Simulation summary

compound & system & theory & remark & log10 of the forward rate constant in s⁻¹ at 200 °C, per site at unit coverages & log10 of the forward rate constant in s⁻¹ at 300 °C, per site at unit coverages & log10 of the forward rate constant in s⁻¹ at 400 °C, per site at unit coverages & log10 kb (s⁻¹ per site, unit coverages) at 300 °C \\
\hline
acac(ads) + H2O(ads) → Hacac(ads) + OH(ads) on Rh(111) & Hacac: acetylacetone (enol), acac: acetylacetonate & harmonic transition-state theory on RPBE//rev-vdW-DF2 & the saddle is mainly another motion than the bond's breaking & 6.3 & 7.0 & 7.5 & 11.3 \\